| Compound | Space group | Case | Functional | Remark | Result |
|---|---|---|---|---|---|
| LuZn₁₂ | I4/mmm | DFT-r2SCAN optimised crystal structure | r2SCAN + spin-orbit coupling + Boltzmann transport with a constant mean free path | the same calculation in r2SCAN missed its lab check; the mean Hall coefficient's sign depends on the scattering that is assumed | ordinary low-field Hall coefficient R_H for B ∥ a at 295 K (negative for electrons) -0.674 ×10⁻¹⁰ m³/C; low-field ordinary Hall coefficient R_H at 295 K for B ∥ c 4.34 ×10⁻¹⁰ m³/C; low-field ordinary Hall constant at 295 K, averaged over field directions (positive if hole-like) 0.998 ×10⁻¹⁰ m³/C |
| HfO₂ (polar orthorhombic Pca2₁) doped with In on 6.25% of the cation sublattice and charge-balanced by vacancies on 1.56% of O sites | - | mechanically free, single Hf₃₀In₂O₆₃ SQS, monodomain, long axis as 1, polarization as 3, sign of P taken from the fluorite reference | LDA | not checked against measurements | 33 component of the piezoelectric strain tensor d -2.1 pm/V; 31 component of the piezoelectric strain tensor d -1.4 pm/V; 32 component of the piezoelectric strain tensor d -1.6 pm/V; 15 component of the piezoelectric strain tensor d -0.8 pm/V; 24 component of the piezoelectric strain tensor d 7.5 pm/V; d33,f piezo coefficient of a clamped thin film (c-axis direction) -3.12 pm/V |